DFT results

formula	system	functional	In-P Wiberg bond order (bond to the leaving group)	intrinsic atomic orbital charge on the central In [e]	intrinsic atomic orbital charge on the leaving P [e]
third transition state of In-P bond oxidation in an In(OH)₂(H₂O)-PH₂ cluster representing InP, by H₂O₂ in water	1 further explicit water, etchant at 1 mol/L, multistep oxidation; at this point: 2 H transfers	ωB97M-V/SMD//B3LYP-D4	0.60	1.42	0.79